First-principles data

Sr3Ga3Ge2TaO14 (space group P321, No. 150) | DFT-HSE06 | ΔEf -2.5 eV/atom